Computed values

compound & symmetry & method & remark & net spin moment [μB per atom] \\
\hline
HgTl & Pm$\bar{3}$m, cubic & DFT-r2SCAN & - & 0.00 \\
V$_{2}$ReRu$_{9}$ & R3m, rhombohedral & DFT-r2SCAN & - & 0.00 \\
Mg$_{3}$CdS$_{4}$ & Pmmm, orthorhombic & r²SCAN+rVV10 & - & 0.00 \\
CsCrBr3 & P21/c & r²SCAN+rVV10 & - & 0.00 \\
βI-Li$_{2}$CoSiO$_{4}$ & - & r²SCAN+U & - & 0.00 \\
Cs2AlClF4 & I4/mcm & DFT-r2SCAN & - & 0.00 \\
CrF4 & P42/mnm & DFT-PBE & - & 0.00 \\
Li$_{2}$MnF$_{6}$ & P$\bar{3}$m1, trigonal & DFT-r2SCAN & the magnetic order is undecided & 0.33 \\
Cs$_{2}$PdF$_{6}$ & Fm$\bar{3}$m, cubic & DFT-PBE & - & 0.00 \\
Yb$_{7}$Pb$_{3}$H$_{2}$ & I4/mmm, tetragonal & DFT-r2SCAN & - & 0.03 \\
YPdO$_{2}$ & R$\bar{3}$m, rhombohedral & DFT-PBEsol & - & 0.00 \\
CrAsTe$_{3}$ & R3m, rhombohedral & r²SCAN+rVV10 & - & 0.00 \\
LiTi$_{2}$V$_{2}$O$_{6}$ & R$\bar{3}$, rhombohedral & DFT-r2SCAN & the magnetic order is undecided & 0.00 \\
CrVO4-type InPO$_{4}$ & - & DFT-HSE06 & - & 0.00 \\
rucklidgeite (PbBi$_{2}$Te$_{4}$) & - & r²SCAN+rVV10 & - & 0.00 \\
CsBi$_{2}$Br$_{7}$ & Pnma, orthorhombic & HSEsol & - & 0.00 \\